DFT results

| Formula | System | Method | Remark | Result |
|---|---|---|---|---|
| (2×1) reconstruction of clean Si(001) | band of the umbrella of CH3 bonded to Si (one mode per cell) at the reacting site after the step SiH3CH3(g) → SiH2CH3* + H* (at neighbouring atoms of two dimers in one row (bare Ge and bare Ge)), A_cell = 2.4 nm² | r²SCAN+rVV10 | the product may have lower forms | harmonic frequency ω 1257 cm^-1; harmonic wavenumber with deuterium substituted for hydrogen 987 cm^-1 |
| gaseous Pd(allyl)2 | name: bis(allyl)palladium | ωB97M-V//ωB97X-D3(BJ) | - | C 2p character of the orbital vacated on vertical ionization 96 %; root-mean-square orbital radius r_rms of the electron removed by vertical ionization 2.3 Å |